First-principles data

HfNbSe4 in C2/m was studied in r²SCAN+rVV10, where its bare conduction-electron plasma energy E_p equals 3.24 eV, its minimum unscreened plasma energy over polarizations equals 1.15 eV, its lowest plasmon frequency equals 20.05 eV, its solar absorptivity of the opaque material equals 62 %, its visible light transmittance of a 10 nm film equals 53 % and its spectral width of the indefinite-permittivity range equals 0.40 eV.